Task: estimate the AMSET without the carriers' screening of phonons (r²SCAN's bands fitted to HSE06's, with spin-orbit coupling) result for ordered Cd0.5Zn0.5Sb2 (P212121) (temperature: 600, bands: hse06, carriers: electrons, doping: 19).
Answer: Fröhlich scattering rate for electrons in the pristine material at 600 K 20.5 per ps and S (AMSET, n_e = 10¹⁹ cm⁻³, T = 600 K) -338 μV K⁻¹

Q: What does Boltzmann equation in PET-MAD, on a structure that the potential relaxed and DFT didn't give for Zn2W3O8 (P63mc) (temperature: 300, grain: 50)?
A: The κ_l,avg (grain size 50 nm, 300 K, MLIP-BTE) is 4.68 W/(m·K).

Task: estimate the r²SCANh result for Rb4Hf4Ge3O16 (Pba2).
Answer: ε_∞ 2.50, lowest zone-center optical phonon frequency 20 cm⁻¹ and maximum phonon frequency ω_max at Γ (with NAC) 859 cm⁻¹

Task: estimate the AMSET without the carriers' screening of phonons (r²SCAN's bands fitted to HSE06's, with spin-orbit coupling) result for Bi1 S4 Tl1 (P4/nbm) (temperature: 900, bands: hse06, carriers: electrons, doping: 19).
Answer: S (AMSET, n_e = 10¹⁹ cm⁻³, T = 900 K) -253 μV K⁻¹, peak n-type thermoelectric power factor S²σ at 900 K from AMSET 7.8 μW/(cm K²), n-type PF_max at 900 K (AMSET, best axis) 8.9 μW/(cm K²), n-type power factor anisotropy at 900 K (AMSET, best-axis peak over worst-axis value at the same doping) 1.6 and maximum n-type thermoelectric figure of merit at 900 K for an assumed κ_L 0.54

Q: What does r2SCAN meta-GGA give for Cu1 Na5 Sb2 (R-3m)?
A: The formation energy is -0.5 eV per atom.

Q: What does optB86b-vdW give for lead monosulfide (Cmcm)?
A: The net magnetic moment μ is 0.0 μB/atom.

Q: What does Boltzmann equation in PET-OMat, on a structure that the potential relaxed and DFT didn't give for Mn3 O8 Pb2 (C2/m) (temperature: 300)?
A: The ratio of coherences' conductivity κ_C to total lattice thermal conductivity at 300 K (Boltzmann equation, machine-learned force field) is 4.70 %, the 4ph share of the total scattering rate of heat-carrying phonons at 300 K (phonon BTE with an ML potential) is 4.2 %, the mean free path above which phonons carry half of the heat at 300 K (Boltzmann transport, machine-learned potential) is 21.2 nm, the lattice thermal conductivity κ_a at 300 K (Boltzmann transport, ML potential) is 2.31 W/(m·K), the lattice thermal conductivity along the b axis at 300 K from the Boltzmann transport equation with a machine-learning potential is 5.51 W/(m·K) and the lattice thermal conductivity along [001] at 300 K obtained by solving the BTE with MLIP force constants is 7.78 W/(m·K).

Q: What does HSE06 hybrid DFT give for ZnTaNbO6 (P42nm) (remark: without LO-TO splitting)?
A: The ω_max(Γ) is 895 cm⁻¹.